{"formula": "monoclinic Sr3YFeN4", "sg": "P21/m, monoclinic", "xc": "r²SCAN", "theoretical min. direct gap [eV]": 0.14}
{"formula": "cubic Zn2GeO3", "sg": "Fm-3c, cubic", "xc": "r²SCAN", "theoretical min. direct gap [eV]": 2.10}
{"formula": "hexagonal barium manganite", "sg": "P-6m2, hexagonal", "xc": "HSE", "theoretical min. direct gap [eV]": 3.53, "theoretical electronic band gap Eg with SOC included [eV]": 3.53}
{"formula": "orthorhombic CaZn2O3", "sg": "Amm2, orthorhombic", "xc": "r²SCAN", "theoretical min. direct gap [eV]": 1.42}